PBEsol gives an α-quartz GeO$_2$(0001) slab [P3$_1$21, No. 152] (7.6 Å thick layer) an electron affinity of 5.46 eV.